compound & case & method & remark & log10 gas pressure (bar, 25 °C) & log10 gas pressure (bar, 100 °C) & log10 gas pressure (bar, 400 °C) \\
\hline
single F atom inserted into amorphous Hf41Si11N48 & averaged over cells, 50% occupancy of the most stable site in equilibrium with ideal F2 gas & PBEsol on rescaled r2SCAN geometries & not checked against measurements; a most stable site has a host atom moved to another place, and a lower one may have been missed; a learned potential made the glass & -156.8 & -123.7 & -65.0 \\
single N atom inserted into amorphous Ta50N32O18 & averaged over cells, 50% occupancy of the most stable site in equilibrium with ideal N2 gas & RPBE on rescaled r2SCAN geometries & not checked against measurements; a site's energy may be too low, if the glass itself settled; a most stable site has a host atom moved to another place, and a lower one may have been missed; a cell of the glass isn't fully settled; a learned potential made the glass & -51.0 & -39.0 & -17.6 \\